DFT results

[r²SCAN] La3Pd20Ge6 (Fm-3m): main component Vzz of the EFG tensor at Ge = 3.64 ×10²¹ V/m², germanium electric field gradient (EFG) asymmetry parameter = 0.00, magnitude of e²qQ/h at the Ge site = 17.3 MHz, Ge NQR frequency ν_NQR (highest line) = 2.88 MHz
[r²SCAN] Ti4Mo2Ge3C3 (No. 15): main component Vzz of the EFG tensor at Mo = 1.34 ×10²¹ V/m², molybdenum electric field gradient (EFG) asymmetry parameter = 0.48, magnitude of e²qQ/h at the Mo site = 0.711 MHz, Mo NQR frequency ν_NQR (highest line) = 0.205 MHz
[r2SCAN+rVV10] C15H15N3S (No. 2): main component Vzz of the EFG tensor at S = 21.1 ×10²¹ V/m², sulfur electric field gradient (EFG) asymmetry parameter = 0.68, magnitude of e²qQ/h at the S site = 35.4 MHz, S NQR frequency ν_NQR (highest line) = 19.0 MHz
[r²SCAN] CaAl2 (P63/mmc): main component Vzz of the EFG tensor at Ca = -0.20 ×10²¹ V/m², calcium electric field gradient (EFG) asymmetry parameter = 0.00, magnitude of e²qQ/h at the Ca site = 0.192 MHz, Ca NQR frequency ν_NQR (highest line) = 0.041 MHz, main component Vzz of the EFG tensor at Al = 1.47 ×10²¹ V/m², aluminum electric field gradient (EFG) asymmetry parameter = 0.00
[r²SCAN] Sr2PtScO6 (C2/m): main component Vzz of the EFG tensor at Sr = -2.47 ×10²¹ V/m², strontium electric field gradient (EFG) asymmetry parameter = 0.48, magnitude of e²qQ/h at the Sr site = 18.2 MHz, Sr NQR frequency ν_NQR (highest line) = 2.98 MHz, main component Vzz of the EFG tensor at Sc = 0.36 ×10²¹ V/m², scandium electric field gradient (EFG) asymmetry parameter = 0.19
[r²SCAN] Ca2CuRhO6 (No. 14): main component Vzz of the EFG tensor at Ca = -2.13 ×10²¹ V/m², calcium electric field gradient (EFG) asymmetry parameter = 0.27, magnitude of e²qQ/h at the Ca site = 2.10 MHz, Ca NQR frequency ν_NQR (highest line) = 0.446 MHz, main component Vzz of the EFG tensor at Cu = 0.83 ×10²¹ V/m², copper electric field gradient (EFG) asymmetry parameter = 0.39
[r²SCAN] HfZrPd2Ag2In2 (No. 115): main component Vzz of the EFG tensor at Ag = -0.40 ×10²¹ V/m², silver electric field gradient (EFG) asymmetry parameter = 0.00
[r²SCAN] LaPd4CuZn2 (No. 166): main component Vzz of the EFG tensor at La = -13.2 ×10²¹ V/m², lanthanum electric field gradient (EFG) asymmetry parameter = 0.00, magnitude of e²qQ/h at the La site = 65.8 MHz, La NQR frequency ν_NQR (highest line) = 14.1 MHz, main component Vzz of the EFG tensor at Cu = 0.03 ×10²¹ V/m², main component Vzz of the EFG tensor at Zn = 3.56 ×10²¹ V/m²
[r2SCAN+rVV10] CsYTiS4 (No. 11): main component Vzz of the EFG tensor at Cs = -5.92 ×10²¹ V/m², cesium electric field gradient (EFG) asymmetry parameter = 0.95, magnitude of e²qQ/h at the Cs site = 0.491 MHz, Cs NQR frequency ν_NQR (highest line) = 0.095 MHz, main component Vzz of the EFG tensor at Y = 6.56 ×10²¹ V/m², yttrium electric field gradient (EFG) asymmetry parameter = 0.78
[r²SCAN] Ca4Zn3Al (No. 166): main component Vzz of the EFG tensor at Al = -0.05 ×10²¹ V/m², aluminum electric field gradient (EFG) asymmetry parameter = 0.00, magnitude of e²qQ/h at the Al site = 0.179 MHz, Al NQR frequency ν_NQR (highest line) = 0.054 MHz
[r2SCAN+rVV10] CdIn2SnBr6 (No. 99): main component Vzz of the EFG tensor at Sn = -6.30 ×10²¹ V/m², tin electric field gradient (EFG) asymmetry parameter = 0.00
[r²SCAN] Na4MgGe2S6 (C2): main component Vzz of the EFG tensor at Mg = -0.173 ×10²¹ V/m², magnesium electric field gradient (EFG) asymmetry parameter = 0.12, magnitude of e²qQ/h at the Mg site = 0.833 MHz, Mg NQR frequency ν_NQR (highest line) = 0.249 MHz, main component Vzz of the EFG tensor at Ge = -6.07 ×10²¹ V/m², germanium electric field gradient (EFG) asymmetry parameter = 0.11
[r²SCAN] SrAgF6 (No. 166): main component Vzz of the EFG tensor at F = 21.5 ×10²¹ V/m², fluorine electric field gradient (EFG) asymmetry parameter = 0.24
[r²SCAN] Pb2OSe (No. 62): main component Vzz of the EFG tensor at O = 3.67 ×10²¹ V/m², oxygen electric field gradient (EFG) asymmetry parameter = 0.45, magnitude of e²qQ/h at the O site = 2.27 MHz, O NQR frequency ν_NQR (highest line) = 0.657 MHz, main component Vzz of the EFG tensor at Se = -6.20 ×10²¹ V/m², selenium electric field gradient (EFG) asymmetry parameter = 0.70
[r²SCAN] SrCu6Zn6 (No. 71): main component Vzz of the EFG tensor at Sr = 4.05 ×10²¹ V/m², strontium electric field gradient (EFG) asymmetry parameter = 0.04, magnitude of e²qQ/h at the Sr site = 29.9 MHz, Sr NQR frequency ν_NQR (highest line) = 4.97 MHz
[r²SCAN] PtGa (P63/mmc): main component Vzz of the EFG tensor at Ga = 3.19 ×10²¹ V/m², gallium electric field gradient (EFG) asymmetry parameter = 0.00, magnitude of e²qQ/h at the Ga site = 13.2 MHz, Ga NQR frequency ν_NQR (highest line) = 6.59 MHz
[r²SCAN] La2ScZrO (P4/mmm): main component Vzz of the EFG tensor at La = -12.6 ×10²¹ V/m², lanthanum electric field gradient (EFG) asymmetry parameter = 0.70, magnitude of e²qQ/h at the La site = 62.6 MHz, La NQR frequency ν_NQR (highest line) = 12.7 MHz, main component Vzz of the EFG tensor at Sc = -8.24 ×10²¹ V/m², scandium electric field gradient (EFG) asymmetry parameter = 0.00
[r2SCAN+rVV10] Na4Y3BiTe8 (No. 166): main component Vzz of the EFG tensor at Y = 0.084 ×10²¹ V/m², yttrium electric field gradient (EFG) asymmetry parameter = 0.02, main component Vzz of the EFG tensor at Bi = -6.39 ×10²¹ V/m², bismuth electric field gradient (EFG) asymmetry parameter = 0.00, magnitude of e²qQ/h at the Bi site = 65.2 MHz, Bi NQR frequency ν_NQR (highest line) = 10.9 MHz
[r²SCAN] EuGdMg2 (No. 123): main component Vzz of the EFG tensor at Eu = -5.45 ×10²¹ V/m², europium electric field gradient (EFG) asymmetry parameter = 0.07, magnitude of e²qQ/h at the Eu site = 119 MHz, Eu NQR frequency ν_NQR (highest line) = 35.7 MHz, main component Vzz of the EFG tensor at Gd = 5.73 ×10²¹ V/m², gadolinium electric field gradient (EFG) asymmetry parameter = 0.15
[r2SCAN+U+rVV10] MnV5I12 (No. 12): main component Vzz of the EFG tensor at Mn = 0.174 ×10²¹ V/m², manganese electric field gradient (EFG) asymmetry parameter = 0.01, magnitude of e²qQ/h at the Mn site = 1.39 MHz, Mn NQR frequency ν_NQR (highest line) = 0.417 MHz
[r²SCAN] La3RhIn3Ge2 (No. 189): main component Vzz of the EFG tensor at In = -15.7 ×10²¹ V/m², indium electric field gradient (EFG) asymmetry parameter = 0.16, magnitude of e²qQ/h at the In site = 293 MHz, In NQR frequency ν_NQR (highest line) = 48.8 MHz, main component Vzz of the EFG tensor at Ge = -12.9 ×10²¹ V/m², germanium electric field gradient (EFG) asymmetry parameter = 0.00
[r2SCAN+rVV10] C5H12ClN (P21/c): main component Vzz of the EFG tensor at N = 1.94 ×10²¹ V/m², nitrogen electric field gradient (EFG) asymmetry parameter = 0.11, magnitude of e²qQ/h at the N site = 0.960 MHz, N NQR frequency ν_NQR (highest line) = 0.745 MHz, main component Vzz of the EFG tensor at Cl = -3.37 ×10²¹ V/m², chlorine electric field gradient (EFG) asymmetry parameter = 0.37
[r²SCAN] CaMg2Cu2Sn2 (R-3m): main component Vzz of the EFG tensor at Ca = -0.06 ×10²¹ V/m², calcium electric field gradient (EFG) asymmetry parameter = 0.00, magnitude of e²qQ/h at the Ca site = 0.058 MHz, Ca NQR frequency ν_NQR (highest line) = 0.012 MHz, main component Vzz of the EFG tensor at Mg = 0.50 ×10²¹ V/m², magnesium electric field gradient (EFG) asymmetry parameter = 0.00
[r²SCAN] Zr2V4Ge3C3 (No. 15): main component Vzz of the EFG tensor at Zr = -3.27 ×10²¹ V/m², zirconium electric field gradient (EFG) asymmetry parameter = 0.51, magnitude of e²qQ/h at the Zr site = 13.9 MHz, Zr NQR frequency ν_NQR (highest line) = 3.99 MHz
[r²SCAN] CoNiSi (No. 62): main component Vzz of the EFG tensor at Co = 2.99 ×10²¹ V/m², cobalt electric field gradient (EFG) asymmetry parameter = 0.83, magnitude of e²qQ/h at the Co site = 30.4 MHz, Co NQR frequency ν_NQR (highest line) = 6.02 MHz, main component Vzz of the EFG tensor at Ni = -1.29 ×10²¹ V/m², nickel electric field gradient (EFG) asymmetry parameter = 0.85
[r²SCAN] CuAlSeS (No. 9): main component Vzz of the EFG tensor at Cu = 1.75 ×10²¹ V/m², copper electric field gradient (EFG) asymmetry parameter = 0.55, magnitude of e²qQ/h at the Cu site = 9.31 MHz, Cu NQR frequency ν_NQR (highest line) = 4.88 MHz, main component Vzz of the EFG tensor at Al = -0.35 ×10²¹ V/m², aluminum electric field gradient (EFG) asymmetry parameter = 0.35
[r2SCAN+rVV10] C10H10Br2Cl6N2Sn (No. 14): main component Vzz of the EFG tensor at Br = 82.1 ×10²¹ V/m², bromine electric field gradient (EFG) asymmetry parameter = 0.15, magnitude of e²qQ/h at the Br site = 613 MHz, Br NQR frequency ν_NQR (highest line) = 308 MHz
[r²SCAN] Zr2ZnGa3 (No. 69): main component Vzz of the EFG tensor at Zn = 2.94 ×10²¹ V/m², zinc electric field gradient (EFG) asymmetry parameter = 0.02, magnitude of e²qQ/h at the Zn site = 8.69 MHz, Zn NQR frequency ν_NQR (highest line) = 2.61 MHz
[r2SCAN+rVV10] Fr3YS3 (C2/m): main component Vzz of the EFG tensor at Y = 7.91 ×10²¹ V/m², yttrium electric field gradient (EFG) asymmetry parameter = 0.38
[r²SCAN] Ho2ZnS4 (No. 62): main component Vzz of the EFG tensor at Zn = -1.49 ×10²¹ V/m², zinc electric field gradient (EFG) asymmetry parameter = 0.77, magnitude of e²qQ/h at the Zn site = 4.39 MHz, Zn NQR frequency ν_NQR (highest line) = 1.21 MHz
[r²SCAN] YbGa2H2 (P-3m1): main component Vzz of the EFG tensor at Ga = 6.24 ×10²¹ V/m², gallium electric field gradient (EFG) asymmetry parameter = 0.00, magnitude of e²qQ/h at the Ga site = 25.8 MHz, Ga NQR frequency ν_NQR (highest line) = 12.9 MHz, main component Vzz of the EFG tensor at H = 0.44 ×10²¹ V/m², hydrogen electric field gradient (EFG) asymmetry parameter = 0.00
[r²SCAN] Zr6ZnIn5 (No. 65): main component Vzz of the EFG tensor at Zn = -5.56 ×10²¹ V/m², zinc electric field gradient (EFG) asymmetry parameter = 0.02, magnitude of e²qQ/h at the Zn site = 16.4 MHz, Zn NQR frequency ν_NQR (highest line) = 4.92 MHz